Simulation summary

* trigonal Cl2 P1 Sc2 (#164): DFT (r2SCAN) r2SCAN electron-phonon resistivity at 300 K in the lowest-resistivity direction 18.14 μΩ cm, ρ_max/ρ_min over crystal directions in r2SCAN 107.80, phonon-limited resistivity at 77 K from the Ziman formula (r2SCAN) 2.85 μΩ cm, r2SCAN relative temperature coefficient of the electron-phonon resistivity, d(ln ρ)/dT, at 300 K 0.39 % per K, Drude relaxation time at 300 K (r2SCAN) 16.2 fs, plasma energy ħω_p (r2SCAN) 3.34 eV
* rhombohedral Mn5 O14 Tl3 (#166): r²SCAN+U mean atomic volume 10.7 A^3/atom
* tetragonal Bi1 Mg1 Sb2 (#123): r²SCAN+rVV10 photon-energy span of the optically clear window above the lowest-lying plasmon mode 0.00 eV, photon-energy span of the hyperbolic band 0.00 eV, C*_ab 2, L* value 97, a* (+ red, − green) 0.00, b* 2
* trigonal Lu2O2S (lutetium oxysulfide) (#164): hybrid DFT (HSE06) magnetic moment 0.00 μ_B/atom
* tetragonal Ca1 Ce1 F8 Li2 (#82): hybrid DFT (HSE06) calculated E_g 4.86 eV
* B20 PtAl (P213): DFT (r2SCAN) mean atomic volume 14.5 A^3/atom
* trigonal Cu4 Na1 S4 (#164): DFT (r2SCAN) highest zone-centre vibrational wavenumber excluding the longitudinal-optical (LO) shift 441 cm⁻¹, lowest optical phonon frequency 32 cm⁻¹, frequency of Na vibrating in phase with its periodic images 149 cm⁻¹
* NiSi2 (Fm-3m): DFT (r2SCAN) ρ(300 K) for 8 nm × 8 nm wire from r2SCAN 23.1 μΩ cm
* monoclinic Be1 O4 Pb1 Si1 (#8): Boltzmann equation in r²SCAN off-diagonal share of the lattice thermal conductivity at 300 K from r2SCAN Boltzmann transport 9 %, orientationally averaged κ_lat at 300 K from r2SCAN 3.38 W m-1 K-1, ratio of κ_L in the most conductive direction to that in the least conductive at 300 K (Boltzmann transport, r²SCAN) 1.76, lowest directional κ_L at 300 K (r2SCAN, phonon BTE) 2.49 W m-1 K-1, mean relative phonon linewidth at 300 K (BTE, r2SCAN) 3.6 %
* orthorhombic SrI2 (strontium iodide) (#60), temperature: 300: Boltzmann equation in PET-MAD, on a structure that the potential relaxed and DFT didn't coherence fraction κ_C/κ_L at 300 K (MLIP, BTE) 27 %, relative contribution of four-phonon processes to the scattering of heat-carrying modes at 300 K, from the Boltzmann transport equation with a machine-learned potential 23 %, MFP below which phonons contribute 50% of κ_lat at 300 K (ML potential, BTE) 2.6 nm
* orthorhombic Cu2 P2 Th1 (#62): DFT (r2SCAN) ρ_calc 8.18 g cm⁻³, energy of cohesion 5.00 eV/atom, N(E_F) 0.092 per eV per atom
* hexagonal Cu1 Sn1 Zr1 (#186): DFT (r2SCAN) mean atomic volume 18.8 A^3/atom
* ScRhO3 (R3c): hybrid DFT (HSE06) calculated E_g 3.05 eV
* rhombohedral Bi1 Br2 Ca1 (#166): r²SCAN+rVV10 ρ_calc 4.91 g cm⁻³, formation energy with respect to competing phases 31 meV per atom, energy of cohesion 3.61 eV/atom
* tetragonal Ca1 Cl2 Cs1 I1 (#140): r²SCAN+rVV10 mean atomic volume 35.1 A^3/atom
* antiperovskite Sc3AlN: DFT (r2SCAN) smallest principal plasma frequency ħω_p 3.10 eV, solar absorptance of a flat surface 53 %, plasmonic quality factor −ε_1/ε_2 at 800 nm 0.00, reflectivity at 800 nm 47 %, T_vis (daylight, 10 nm thick film) 19 %, absolute reflectance anisotropy between polarizations at 800 nm 0 points